Calculated properties

polar orthorhombic HfO2 whose cation sites are 6.25% Gd and 3.12% Si, with 1.56% of the O sites vacant to compensate, stress-free, one quasi-random Hf29Gd2SiO63 cell, uniform polarization reversal with oxygen crossing the cation planes, through Pbcm | r2SCAN meta-GGA (remark: not checked against measurements) | switching barrier 160.5 meV per formula unit | energy of the reversed state relative to the start, with the dopants left in place 12.0 meV per formula unit | spontaneous polarization (half the charge switched along c) 71.6 μC/cm²
amorphous InGaZnO_x (In/Ga/Zn molar ratio 1/2/1), O atom (bonded to 3 Ga; 2.72 Å from the defect) at interstitial H (charge -1; as a hydroxyl; nearest metals Ga at 2.3 Å, Zn at 2.3 Å, In at 2.6 Å, Ga at 2.8 Å and Ga at 3.0 Å) | LAK on r2SCAN geometries (remark: such values missed their lab check; a learned potential made the glass; it may ionize in a larger cell; metals trap two of the electrons, and in HSE06 such forms are almost never as stable as charge +1) | quadrupole coupling C_Q of ¹⁷O 5.53 MHz
As + Kr system (two neutral atoms in free space), lowest electronic state found, the interaction energy over the bare nuclei's repulsion | scalar-relativistic r2SCAN (remark: not checked against measurements) | screening function (3.5 Å apart) 9.47e-06 | screening function (3.75 Å apart) 2.63e-06
bare rutile SnO2(110), ordered monolayer of the phosphonic acid C18H39O3P (R-PO(OH)2 → RPO3H* + H*, R = octadecyl, H* on a surface anion), 3.11 molecules per nm², 2 per cell | r2SCAN+rVV10 on rev-vdW-DF2 geometries (remark: this kind of calculation missed its lab check; sensitive to the slab's thickness; such changes were mostly too negative; a proton has passed between the heads, so the equation gives their average form) | change in work function on coating (the step in the vacuum level, with no band bending) -1.54 eV
α-quartz silica (P3_221), pair made of the H interstitial and a Sn-for-Si substitution (H_i–Sn_Si), charge 0, spin 1/2, about C1 symmetry, nucleus: O with 1 Si at 1.59 Å and 1 Sn at 1.94 Å, 1.94 Å from the atom with the most spin | HSE06 hybrid DFT | isotropic ¹⁷O hyperfine coupling a -95.0 MHz | axial ¹⁷O hyperfine coupling b (A∥ = a + 2b) -18.3 MHz | quadrupole coupling eQVzz/h of ¹⁷O -5.23 MHz | field-gradient asymmetry η 0.45 | net spin on the atom (in its Voronoi cell) 0.111 electrons | net s spin on the atom (in its PAW sphere) 0.011 electrons
rutile TiO2 with 2 Sc for Ti and 1 O vacancy in 8 formula units, lowest arrangement found, (110) film clamped to the lattice of SnO2, space group Cm, the ideal rutile cell's axes a ≤ b, single domain at 0 K and fixed strain | r2SCAN+rVV10 with PBEsol's Born charges and ε∞ (remark: this method missed its lab check; for one orientation of the dopants; the cell is polar, so this may be a frozen ferroelectric's response; undoped rutile TiO2 comes out much too soft) | permittivity between fields of ±1 MV/cm (normal to the film) 29.1 | polarization induced by 1 MV/cm (normal to the film, in the stiffer sense) 2.32 μC/cm² | energy density stored at 1 MV/cm (normal to the film, in the stiffer sense) 1.13 J/cm³
(111) surface of iridium with 25% of its fcc hollows occupied by oxygen in a 2×2 superstructure, C atom (in C4F5; bonded to F and C, and to O of the surface) of reacted hexafluorobutadiene (split into F (on Ir) and C4F5 (on Ir and O)), coverage 0.98 per nm² | RPBE ΔSCF on r2SCAN+rVV10 geometries (remark: not checked against measurements; other products may be lower) | core-level C 1s binding-energy shift (relative to C bonded to 2 F and C in gaseous C4F6, after adding the adsorbate-free surface's work function) -2.64 eV
isolated slab with 4 metal-atom layers built from bulk Fm-3m ZrO2 in the (111) orientation, bare, held to its symmetry | one-shot HSE06 on r2SCAN+rVV10 orbitals and geometries (remark: not checked against measurements) | energy of the crystal that it was cut from relative to the bulk monoclinic (P21/c) phase 174.4 meV per cation
a free-standing (100) film of 2 cation layers cut from rutile (P42/mnm) TiO2, bare | r2SCAN+rVV10 (remark: not checked against measurements; the film left that phase as it relaxed, and what it became depends on the search) | effective coordination number in cation layer 1 (counted from the surface, mean of both faces) 4.1
bare (001) face of TiSi2 in the C54 structure (Strukturbericht notation), HfCl4 adsorbed on a full inhibitor layer of bis(dimethylamino)dimethylsilane (bound by SiMe2(NMe2)2 → SiC4H12N* + C2H6N*; 1.3 per nm²), less one molecule per cell,, 1.57 nm² cell | transition-state theory on optB88-vdW//r2SCAN+rVV10 (remark: not checked against measurements; its electronic state is in doubt; the slab has a lower form; with estimated vibrations) | Arrhenius activation energy of molecular desorption (250 °C) 3.63 eV | log10 of the rate constant of molecular desorption in s⁻¹ (150 °C) -25.6 | log10 of the rate constant of molecular desorption in s⁻¹ (250 °C) -17.3 | log10 of the rate constant of molecular desorption in s⁻¹ (350 °C) -11.7
Mo(110) with one threefold-site O atom per two top-layer Mo atoms (2×1 periodicity), surface Mo atom (bonded to O and 10 Mo, and to C of the adsorbate; 1.0 Å below the adsorbate-free surface's top heavy atom) beside reacted InMe3 (split into CH3In (on Mo) and 2 × CH3 (on Mo)), coverage 0.89 per nm² | RPBE ΔSCF on r2SCAN+rVV10 geometries (remark: its lab check passed, but had no case like this; other products may be lower) | core-level Mo 3d5/2 binding energy (from the Fermi level, calibrated to one measured line) 228.10 eV | core-level Mo 3d5/2 binding-energy shift (relative to the substrate's own line) 0.21 eV
β-Si3N4(0001) with 6.0 OH and 6.0 NH per nm², MoO2Cl2 adsorbed on a full inhibitor layer of bis(dimethylamino)dimethylsilane (bound by SiMe2(NMe2)2 + H* → SiC4H12N* + C2H7N; 2.0 per nm²), less one molecule per cell,, 1.50 nm² cell, gas at 10 Pa | transition-state theory on r2SCAN+rVV10 (remark: not checked against measurements; the slab has a lower form; with estimated vibrations) | log10 of the equilibrium fractional coverage by the intact molecule, ignoring reactions (400 °C) -6.0
N-covered Ni(100) at a coverage of 12.5 N atoms/nm², starting from the clean surface, reaction 1/2 N2(g) → N(surface), 0.96 nm² cell | RPBE//r2SCAN+rVV10 (remark: r2SCAN+rVV10 missed its lab check; a lower structure may exist; a rebuilt layer, which a real surface needn't reach; its electronic state is in doubt; the slab may be too thin) | mean reaction energy (from zero up to this coverage) 0.12 eV | mean reaction energy (from 8.3 per nm² up to this coverage) 1.07 eV
adsorbate-free W(110), Si atom (bonded to N and 3 C; one of 2 alike) of intact adsorbed SiMe3(NHSiMe3), coverage 0.88 per nm² | r2SCAN on r2SCAN+rVV10 geometries (remark: at best metastable, as a reacted form is lower) | Bader charge of Si (ground state) 2.85 e | Bader charge of Si (with the core hole, counting its charge) 2.05 e | adsorbate's gain of Bader electrons with the core hole (which overstates the charge transfer) 0.44
otherwise H-covered Si(001)-2×1, reaction Si2H6(g) → SiH3* + SiH3* (dissociative adsorption; SiH3 goes to the Ge atom and SiH3 to the Si atom) at neighbouring atoms of two dimers in one row (bare Si and bare Ge), 2.36 nm² cell | rev-vdW-DF2//r2SCAN+rVV10 (remark: not checked against measurements) | adsorption energy before reaction (negative if bound) -0.67 eV | reaction energy (from the separated reactants to the product) -2.51 eV
RuF5* + B* → RuF4* + BF* on Ru(0001) | rev-vdW-DF2 (remark: this method missed its lab check; further bonds break past the saddle) | activation barrier from the separately adsorbed reactants 0.66 eV